Calculated properties

* tetragonal NiCu2Au (space group P4/mmm): r²SCAN EFG tensor eigenvalue Vzz for Au 1.17 ×10²¹ V/m², ηQ(Au) 0.00, absolute value of the nuclear quadrupole coupling constant of gold 15.5 MHz, highest Au NQR frequency 7.76 MHz